Simulation summary

Tb2O3 in P-3m1 | PBEsol+SOC | DOS near E_F (about ±0.2 eV) 2.611 states/eV per atom | largest atomic spin magnetic moment 5.750 μ_B | magnitude of the largest atomic orbital magnetic moment 1.615 μ_B
Rh2NiZn3 in P-3m1, (10-10) surface, 10.8 Å film | DFT (PBEsol) | DOS near E_F (about ±0.2 eV) 0.731 states/eV per atom
TiPtCuAl in F-43m, (110) surface, 4.3 Å film | DFT (PBEsol) | DOS near E_F (about ±0.2 eV) 0.875 states/eV per atom
B2 Ir1 La2 N2 Rh1 in P-4m2 | DFT (r2SCAN) | DOS near E_F (about ±0.2 eV) 0.197 states/eV per atom